Calculated properties

With DFT-r2SCAN, we obtain for a (10-10)-oriented surface of PdNiSi (#189) (16.0 Å film) (remark: doubtful: it includes the strain energy of another functional's geometry) a surface energy of 1.87 J/m2. With PET-OMAD-S+D3(BJ) (machine-learned potential), we obtain for a (10-10)-oriented surface of Mg2ZnO3 (#164) (10.4 Å film) a surface energy of 3.21 J/m2. Calculations on a (110)-oriented surface of RuPdZnPb (#99) (4.6 Å film) with DFT-PBEsol yield a surface energy of 0.94 J/m2. Calculations on the (110) surface of B2 HfRu (Pm-3m) (9.2 Å film) with DFT-PBE yield a surface energy of 2.29 J/m2. With DFT (LDA), we obtain for a (11-20)-oriented surface of Au2AgSn (#187) (6.2 Å film) a surface energy of 0.90 J/m2. Calculations on a (100)-oriented surface of CuSn4AuBi4 (#5) (9.9 Å film) with DFT-r2SCAN (remark: doubtful: it includes the strain energy of another functional's geometry) yield a surface energy of 0.30 J/m2. Calculations on a (010)-oriented surface of Nb2SC (#44) (4.8 Å film) with PET-MAD-S 1.6 (machine-learned potential) yield a surface energy of 2.38 J/m2. Calculations on a (11-20)-oriented surface of Al5P2As3 (#160) (4.0 Å film) with PBE+D4 (remark: doubtful: it includes the strain energy of another functional's geometry) yield a surface energy of 0.83 J/m2. Calculations on a (10-10)-oriented surface of InGa5As6 (#157) (6.1 Å film) with SevenNet-l3i5 (machine-learned potential) yield a surface energy of 0.50 J/m2. With DFT-PBE, we obtain for a (11-20)-oriented surface of Cd5S3SeTe (#160) (4.2 Å film) (remark: doubtful: it includes the strain energy of another functional's geometry) a surface energy of 0.26 J/m2. With PET-OMat-S (machine-learned potential), we obtain for a (100)-oriented surface of WRuN (#129) (4.2 Å film) a surface energy of 2.14 J/m2. Calculations on a (10-10)-oriented surface of VMoN2 (#164) (4.8 Å film) with DFT (LDA) (remark: doubtful: it includes the strain energy of another functional's geometry) yield a surface energy of 2.50 J/m2.